DFT results

Q: What does PBEsol give for Fe substituting for Si (site 5 of 5) in CaSi2O5 (space group P-1) (1 in 8)?
A: The substitution energy E_sub is 6.01 eV.

Q: What does PET-OMat-S (machine-learned potential) give for Ti at the Al position (Ti_Al) in A15 V3Al (substitution level 1/8)?
A: The substitution energy E_sub is 0.73 eV.

Q: What does LDA give for Ir at the Ti position (IrTi) (3-fold site) in rhombohedral Ti8C5 (space group R-3m) (substitution level 1/16) (remark: doubtful: it includes the strain energy of another functional's geometry)?
A: The substitution energy E_sub is 0.73 eV.

Q: What does r²SCAN+D3(BJ)+SOC give for Sb substituting for Ge in TiIrGe (space group P-6m2) (1 in 12) (remark: doubtful)?
A: The substitution energy E_sub is 0.89 eV.

Task: estimate the HSE06 result for B at the Si position (BSi) (site 1 of 6) in triclinic ordered Sn0.5Si3Ge1.5C2 (space group P1) (substitution level 1/18).
Answer: substitution energy E_sub 1.59 eV

Q: What does PBEsol give for P at the O position (PO) (site 1 of 4) in monoclinic YIrO4 (space group P21/c) (substitution level 1/32)?
A: The substitution energy E_sub is 2.94 eV.

Q: What does r²SCAN+D3(BJ) give for Cd at the Zn position (CdZn) (site 1 of 4) in monoclinic ordered Mg0.5Zn0.5Se (space group Cm) (substitution level 1/8)?
A: The substitution energy E_sub is 0.20 eV.

Task: estimate the PBEsol result for Zr substituting for Sc (8-fold site) in Sc4IrPt2Zn (space group R-3m) (1 in 16).
Answer: substitution energy E_sub 0.57 eV

Q: What does HSE06 give for Ni at the Rh position (NiRh) in half-Heusler ScRhTe (substitution level 1/8) (remark: doubtful: it includes the strain energy of another functional's geometry)?
A: The substitution energy E_sub is 2.01 eV.

Q: What does vdW-DF2 give for Ag at the Al position (Ag_Al) in vanadium aluminum carbide MAX phase (substitution level 1/8) (remark: doubtful: it includes the strain energy of another functional's geometry)?
A: The substitution energy E_sub is 1.49 eV.

Task: estimate the PBEsol result for As at the N position (AsN) in tetragonal Ti6CN2 (space group P42/mnm) (substitution level 1/8).
Answer: substitution energy E_sub 4.73 eV

Q: What does r²SCAN+SOC give for La at the Sr position (LaSr) in tetragonal SrCuAs (space group I41md) (substitution level 1/10) (remark: doubtful: it includes the strain energy of another functional's geometry)?
A: The substitution energy E_sub is -0.42 eV.

Task: estimate the optB86b-vdW result for Ba at the Y position (BaY) in hexagonal yttrium oxide (space group P-3m1) (substitution level 1/18) (remark: doubtful: it includes the strain energy of another functional's geometry).
Answer: substitution energy E_sub 5.15 eV

Task: estimate the PBEsol result for Sb at the Pb position (SbPb) in tetragonal Y2Au2Pb (space group P42/mnm) (substitution level 1/8).
Answer: substitution energy E_sub -0.37 eV

Q: What does r²SCAN+rVV10 give for Sb at the Se position (SbSe) (site 2 of 3) in monoclinic ordered GeS0.25Se0.75 (space group Pc) (substitution level 1/12)?
A: The substitution energy E_sub is 1.65 eV.

Task: estimate the r2SCAN result for Fe at the Ge position (FeGe) (site 1 of 2) in tetragonal YGe2NbO8 (space group I-4m2) (substitution level 1/6).
Answer: substitution energy E_sub 2.06 eV